amorphous InGaZnO4 (cooled at 270 K/ps), O atom (bonded to 2 In and 1 Ga at 2.00 to 2.15 Å), defect-free, quenched sample 7 by HSE06 on r²SCAN geometries (remark: such values missed their lab check; a learned potential made the glass) -> oxygen-17 quadrupolar coupling C_Q 5.49 MHz
amorphous In-Ga-Zn-O (In:Ga:Zn = 1:3:2), O atom (bonded to 1 In and 3 Ga; 2.74 Å from the defect) at interstitial H (charge -1; as H on metal; nearest metals Ga at 1.6 Å, Zn at 1.8 Å, Ga at 3.0 Å, Ga at 3.3 Å and Zn at 3.4 Å) by HSE06 on r²SCAN geometries (remark: such values missed their lab check; a learned potential made the glass; usually not the lowest form at this charge) -> oxygen-17 quadrupolar coupling C_Q 1.14 MHz
amorphous In-Ga oxide (In:Ga = 3:1), O atom (bonded to 2 In and 1 Ga; to 3 In and 1 Ga without the defect; 3.80 Å from the defect) at an O vacancy holding one H (charge -1; as H on metal; the missing O was bonded to 3 In and 1 Ga; nearest metals In at 2.1 Å, Ga at 2.2 Å, In at 2.5 Å, In at 2.7 Å and In at 3.7 Å) by LAK on r²SCAN geometries (remark: such values missed their lab check; a learned potential made the glass; it may ionize in a larger cell; metals trap two of the electrons, and in HSE06 such forms are almost never as stable as charge +1) -> oxygen-17 quadrupolar coupling C_Q -3.80 MHz
amorphous ternary oxide containing gallium and zinc in a mole ratio of 5 to 1, O atom (bonded to 3 Ga; 3.59 Å from the defect) at an O vacancy (charge 0; the missing O was bonded to 2 Ga and 1 Zn; nearest metals Ga at 1.6 Å, Ga at 1.8 Å, Zn at 2.5 Å, Ga at 3.0 Å and Ga at 3.3 Å) by HSE06 on r²SCAN geometries (remark: such values missed their lab check; a learned potential made the glass) -> oxygen-17 quadrupolar coupling C_Q 6.36 MHz